DFT results

Q: What does HSE06 give for TlNbOBr4 in C2, monoclinic (at 4 GPa)?
A: The calculated E_g (direct) is 1.791 eV.

Q: What does r2SCAN give for YTiHfIr2 in I-4m2, tetragonal?
A: The c-axis resistivity–mean free path product is 16.74 10⁻¹⁶ Ω m².

Q: What does AM05 give for ScInCdSe3 in Cmcm?
A: The atomic volume is 25.2 A^3/atom.

Task: estimate the r2SCAN result for CuAgCl2 in P-4m2, tetragonal.
Answer: atomic volume 22.5 A^3/atom

Q: What does PBEsol give for In3NPSb in P3m1, trigonal?
A: The lowest optical-branch frequency at the BZ center (negative for an imaginary mode) is 29.88 1/cm, the phonon-induced electrical resistivity parallel to the basal plane at 300 K is 76.97 uOhm cm and the conduction-electron mean free path at 300 K is 6.523 nm.

Q: What does BLYP+D3(BJ) give for sphalerite (zinc(II) sulfide) (+2.25% shear strain between [110] and [001])?
A: The static dielectric constant is 8.9.
In the lab, unstrained ZnS (β, F-43m) shows a static permittivity of 8.3.

Task: estimate the MS2 result for In2ZrH6 in P-3m1, trigonal (remark: doubtful).
Answer: density of states within about 0.2 eV of the Fermi energy 0.193 states/eV per atom

Q: What does HSE06 give for Li3Tl in Fm-3m, cubic (+0.5% biaxial strain in the (111) plane) (remark: without LO-TO splitting)?
A: The highest Γ-point phonon frequency is 344 1/cm.